First-principles data

r2SCAN+U predicts that the (010) surface of Ni3Se4O10Cl2 (C2/m) (ending in half a plane of NiCl2 over 3 O, from the bulk band edges) has an E<sub>vac</sub> − E<sub>CBM</sub> of 3.56 eV.

r2SCAN with HSE06 band edges gives interstitial O in BaSr2O3 (Immm) (remark: further charges may be stable) a PL FWHM (300 K, hole capture, initial charge -2) of 0.62 eV.

r2SCAN+rVV10 with HSE06 band edges gives a H<sub>i</sub> center in RbAgSe<sub>4</sub> (P2<sub>1</sub>2<sub>1</sub>2<sub>1</sub>) a ZPL of the conduction-band-to-defect transition (initial charge state 0) of 1.16 eV, a reorganization energy for electron capture by the q = 0 defect of 0.18 eV, a ⟨ħω⟩ (e⁻ capture, initial q = 0) of 39 meV, a classical energy barrier to non-radiative electron capture by the defect in charge state 0 of 1.35 eV, an E<sub>em</sub> (radiative e⁻ capture, initial charge 0) of 0.98 eV and an emission bandwidth at room temperature for electron capture by a center of charge 0 of 0.25 eV.

r²SCAN predicts that the (01-12) surface of CaZr4(PO4)6 (R-3) (ending in P over O, from the bulk band edges) has an E<sub>vac</sub> − E<sub>CBM</sub> of 3.82 eV.

r2SCAN with HSE06 band edges predicts that interstitial Se in AgScSe2 (P-3m1) has a N<sub>unpaired</sub> (q = +1) of 1, a N<sub>unpaired</sub> (q = 0) of 0.00 and a N<sub>unpaired</sub> (q = -2) of 0.00.

r²SCAN gives the (Si<sub>Ga</sub>–Te<sub>As</sub>) defect complex in CuAu-type In<sub>0.5</sub>Ga<sub>0.5</sub>As (an ordered alloy) a minimum computed energy of the pair at 4.84 Å relative to the pair at its shortest separation (total charge +2) of -0.22 eV and a minimum computed energy of the pair at 5.01 Å relative to the pair at its shortest separation (total charge +2) of -0.24 eV.

HSE gives the (001) surface of AgPdRhO4 (Imma) (ending in Ag over 2 O, from the bulk band edges) an E<sub>vac</sub> − E<sub>CBM</sub> of 4.72 eV.

r2SCAN with HSE06 band edges gives a V<sub>N</sub> center in Mg<sub>2</sub>SnGeN<sub>4</sub> (Pmn2<sub>1</sub>) (site 2a at 0 0.36 0.11) an E(3+/2+) - E<sub>VBM</sub> of 0.31 eV, an E<sub>CBM</sub> - E(3+/2+) of 2.42 eV, an E(2+/+) - E<sub>VBM</sub> of 0.32 eV, an E<sub>CBM</sub> - E(2+/+) of 2.41 eV, an E(+/0) - E<sub>VBM</sub> of 2.36 eV and an E<sub>CBM</sub> - E(+/0) of 0.37 eV.